Simulation summary

PtMnLi<sub>3</sub>O<sub>6</sub> [C2, monoclinic] / HSE06 / theoretical smallest direct band-gap energy E<sub>g</sub>,dir: 0.72 eV
C13H8O3S [C2/c] / HSE06 / theoretical smallest direct band-gap energy E<sub>g</sub>,dir: 3.64 eV / theoretical band gap with SOC: 3.64 eV
cesium scandium molybdate [P-3m1, trigonal] / HSE06 / theoretical smallest direct band-gap energy E<sub>g</sub>,dir: 5.21 eV / theoretical band gap with SOC: 5.19 eV
Na3Ag2Br5 [I4/mmm] / HSE06 / theoretical smallest direct band-gap energy E<sub>g</sub>,dir: 4.06 eV / theoretical band gap with SOC: 2.71 eV